Simulation summary

a single Al adatom on W(110) under 1.5% of biaxial compression by r2SCAN+rVV10 => adatom–W bond length (shortest) at the most stable site 2.55 Å, height above the topmost atom of the clean surface at the most stable adsorption site 1.96 Å, net Bader charge at the lowest-energy adsorption site 0.86 e, absolute value of the Hirshfeld-projected spin moment on the adatom, most stable site 0.00 Bohr magnetons